Q: What does r2SCAN+rVV10 give for amorphous HfO2–Lu2O3–ZrO2 (78.4 mol% HfO2, 13.6 mol% Lu2O3, 8 mol% ZrO2) (remark: a learned potential made the glass)?
A: The gravimetric density is 9.012 g cm⁻³, the elastic modulus is 134 GPa, the cation coordination number (mean) is 6.40, the mean bond length is 2.141 Å and the ΔE_form is -3.73 eV per atom.

Task: estimate the r2SCAN+rVV10 result for amorphous Sn6Te74S20 (at.%) (remark: a learned potential made the glass).
Answer: gravimetric density 5.310 g cm⁻³, elastic modulus 19.6 GPa, average number of nearest neighbors per atom 2.37, mean bond length 2.722 Å and ΔE_form 0.0629 eV per atom

Q: What does r2SCAN+rVV10 give for amorphous HfO2–BaO–Al2O3 (75.5 mol% HfO2, 18.1 mol% BaO, 6.4 mol% Al2O3) (remark: a learned potential made the glass)?
A: The gravimetric density is 7.752 g cm⁻³, the elastic modulus is 105 GPa, the cation coordination number (mean) is 6.18, the mean bond length is 2.233 Å and the ΔE_form is -3.61 eV per atom.

Q: What does r2SCAN+rVV10 give for amorphous Si55Ba45 oxide (remark: a learned potential made the glass)?
A: The gravimetric density is 4.076 g cm⁻³, the elastic modulus is 52.6 GPa, the cation coordination number (mean) is 5.56, the mean bond length is 2.331 Å and the ΔE_form is -3.18 eV per atom.

Task: estimate the r2SCAN+rVV10 result for amorphous Ge36As16Te31Se17 (at.%) (remark: a learned potential made the glass).
Answer: gravimetric density 5.074 g cm⁻³, elastic modulus 26.2 GPa, average number of nearest neighbors per atom 2.89, mean bond length 2.560 Å and ΔE_form 0.00437 eV per atom

Task: estimate the r2SCAN+rVV10 result for amorphous Ge36As15Se44S5 (at.%) (remark: a learned potential made the glass).
Answer: gravimetric density 4.475 g cm⁻³, elastic modulus 25.8 GPa, average number of nearest neighbors per atom 2.86, mean bond length 2.424 Å and ΔE_form -0.119 eV per atom

Q: What does r2SCAN+rVV10 give for amorphous HfO2–La2O3–Y2O3 (88.3 mol% HfO2, 7.3 mol% La2O3, 4.5 mol% Y2O3) (remark: a learned potential made the glass)?
A: The gravimetric density is 8.709 g cm⁻³, the elastic modulus is 133 GPa, the cation coordination number (mean) is 6.49, the mean bond length is 2.183 Å and the ΔE_form is -3.76 eV per atom.

Task: estimate the r2SCAN+rVV10 result for amorphous Hf60Sr21Ti10Zr9 oxide (remark: a learned potential made the glass).
Answer: gravimetric density 7.384 g cm⁻³, elastic modulus 115 GPa, cation coordination number (mean) 6.29, mean bond length 2.201 Å and ΔE_form -3.64 eV per atom

Q: What does r2SCAN+rVV10 give for amorphous Si oxynitride with 20% N (remark: a learned potential made the glass)?
A: The gravimetric density is 2.509 g cm⁻³, the elastic modulus is 105 GPa, the cation coordination number (mean) is 3.99, the mean bond length is 1.652 Å and the ΔE_form is -2.49 eV per atom.

Q: What does r2SCAN+rVV10 give for amorphous Hf87Ti13 oxide (remark: a learned potential made the glass)?
A: The gravimetric density is 8.827 g cm⁻³, the elastic modulus is 148 GPa, the cation coordination number (mean) is 6.32, the mean bond length is 2.090 Å and the ΔE_form is -3.68 eV per atom.

Task: estimate the r2SCAN+rVV10 result for amorphous Ge44Te24Se18S14 (at.%) (remark: a learned potential made the glass).
Answer: gravimetric density 4.739 g cm⁻³, elastic modulus 25.6 GPa, average number of nearest neighbors per atom 2.86, mean bond length 2.528 Å and ΔE_form -0.0733 eV per atom

Q: What does r2SCAN+rVV10 give for amorphous Sn49In31Al20 oxide (remark: a learned potential made the glass)?
A: The gravimetric density is 6.135 g cm⁻³, the elastic modulus is 123 GPa, the cation coordination number (mean) is 5.53, the mean bond length is 2.056 Å and the ΔE_form is -2.02 eV per atom.